Calculated properties

With GFN1-xTB (tight binding), we obtain for HfSi7C8 in P3m1 a calculated Eg of 1.50 eV. With DFT (LDA), we obtain for Na2Ni2CS in P4mm an electronic DOS in a window of about ±0.2 eV centered on the Fermi energy of 0.447 states/eV per atom. Calculations on MgCdHgS3 in P3m1 with r2SCAN+rVV10 yield a bulk modulus of 62 GPa. With DFT-PBEsol, we obtain for hcp Ru in P63/mmc a bulk modulus of 351 GPa. In the lab, it shows a bulk modulus of 320.8 GPa (300 K). Calculations on MgZn3Se2Te2 in P3m1 (+2.4% biaxial strain in the (0001) plane) with AM05 yield a volume of 28.0 Å³ per atom. With DFT-PBEsol, we obtain for ScIn4GaN6 in C2/m a lattice parameter along the a axis of 16.71 Å, a b-axis lattice constant of 3.221 Å, a unit cell dimension c of 5.599 Å, a ρ_calc of 7.682 g/cc, an average nearest-neighbor distance of 2.241 Å and a conventional unit-cell parameter β of 109.3 degrees. With DFT-PBE, we obtain for Hf6CoBi2 in P-62m ((0001) in-plane biaxial strain of +3%) an electronic DOS in a window of about ±0.2 eV centered on the Fermi energy of 0.679 states/eV per atom, an E_strain of 21.01 meV/atom and an average in-plane stress (tensile positive) of 4.439 GPa. Calculations on YAl3N4 in Cmmm (-1.5% biaxial strain in the (001) plane) with DFT-PBE (remark: without LO-TO splitting) yield a highest optical phonon frequency at Γ of 749 cm⁻¹. Calculations on orthorhombic calcium dichloride in Pnnm with GW (G₀W₀@PBE) yield a calculated minimum direct band gap of 8.462 eV. When it is measured, the band gap is 10.5 eV (single crystal, XPS and quantum yield). Calculations on TiZr2Ta5Si4 in Cmm2 with MACE-MPA-0 (machine-learned potential) yield an enthalpy of formation of -0.62 eV atom⁻¹. Calculations on ordered Sn0.5Ge0.5Se0.5Te0.5 in P4mm with DFT-PBEsol yield a lattice parameter along the a axis of 4.187 Å, a unit cell dimension c of 6.151 Å, a ρ_calc of 6.129 g/cc, an average nearest-neighbor distance of 2.771 Å, a shortest Te–neighbor distance in the first coordination shell of 2.982 Å and a maximum first-shell bond length around tellurium of 3.132 Å. With DFT-PBEsol, we obtain for omeiite (OsAs2) in Pnnm a maximum first-shell bond length around osmium of 2.483 Å. Calculations on AgNi2Al3 in P2/m with PET-OMat-S (machine-learned potential) yield an enthalpy of formation of -0.35 eV atom⁻¹. Calculations on LiNbO3-type zinc metatitanate with MACE-MPA-0+D3(BJ) (machine-learned potential) yield a volume of 10.4 Å³ per atom. With DFT-PBE, we obtain for YGaAl4N6 in Cm ((100) in-plane biaxial strain of +1.5%) an average electron effective mass of 0.26 m0. With PET-OMat-S (machine-learned potential), we obtain for EuPd2Sn2 in P4/nmm ((100) in-plane biaxial strain of +0.75%) a volume of 23.5 Å³ per atom. With DFT-PBE, we obtain for chromium(IV) oxide in P42nm (remark: not the ground state) a ρ_calc of 4.857 g/cc, an average nearest-neighbor distance of 1.885 Å, a lattice parameter along the a axis of 4.467 Å, a unit cell dimension c of 2.878 Å and a ⟨d⟩ from the Cr site to its 6 NNs of 1.910 Å. Measurements on CrO2 (P42/mnm) find a density of 4.8 g/cm³ (powder). With DFT-PBE, we obtain for InGaAlSb3 in P3m1 (+2% strain along the [1-100] axis, no transverse cell relaxation) an E_strain of 2.970 meV/atom and a σ (uniaxial, tension positive) of 1.471 GPa. Calculations on TaWS2Se2 in P-6m2 with PBE+D3(BJ) yield an enthalpy of formation of -0.88 eV atom⁻¹. Calculations on Nb5C2N3 in Immm ((001) in-plane biaxial strain of -2.4%) with DFT-PBE yield a volume of 10.7 Å³ per atom. With r2SCAN+D4, we obtain for GaAl2As2Bi in P3m1 an electronic DOS in a window of about ±0.2 eV centered on the Fermi energy of 0.032 states/eV per atom. With DFT-PBE, we obtain for SnTi2O6 in C222 a frequency of the lowest Γ-point optical mode (negative values denote imaginary frequencies) of -33.18 cm⁻¹ and an average high-frequency dielectric constant of 3.183. Calculations on La3Au3As4 in I-43d with MACE-MPA-0 (machine-learned potential) (remark: without LO-TO splitting) yield a highest optical phonon frequency at Γ of 174 cm⁻¹. With DFT-PBEsol, we obtain for ZrSiC2 in R3m (under uniaxial strain of +0.8% in the [0001] direction) a mean transverse strain ε_trans of -0.200 %. With DFT-PBE, we obtain for Sr4ScNbO8 in C2/m (under uniaxial strain of -0.5% in the [010] direction) a calculated minimum direct band gap of 2.413 eV. With DFT-PBE, we obtain for ordered Mg0.25Zn0.75S in P3m1 ((0001) in-plane biaxial strain of -0.75%) a volume of 21.1 Å³ per atom. Calculations on TiNb5W2C4 in Pm with DFT-PBEsol yield an enthalpy of formation of -0.50 eV atom⁻¹. Calculations on ordered Sn0.25Si0.75C in P-43m (under uniaxial strain of -1.6% in the [111] direction) with DFT-PBE yield a volume of 11.7 Å³ per atom. Calculations on TiTa in R-3m with EAM (force field) yield a volume of 17.7 Å³ per atom. With r2SCAN+rVV10, we obtain for c-zirconium(IV) oxide (at p = 9 GPa) a hole eff. mass (directional harmonic avg.) of 0.702 m0. With GW (G₀W₀@PBE), we obtain for ScIn2AlO6 in P-6m2 a calculated minimum direct band gap of 3.703 eV. With DFT-r2SCAN, we obtain for Ca3Zr2SnO9 in P4/mmm (at 3 GPa) a lattice parameter along the a axis of 4.069 Å, a unit cell dimension c of 12.15 Å, a ρ_calc of 4.668 g/cc, an average nearest-neighbor distance of 2.186 Å and a ⟨d⟩ from the Ca site to its 12 NNs of 2.873 Å.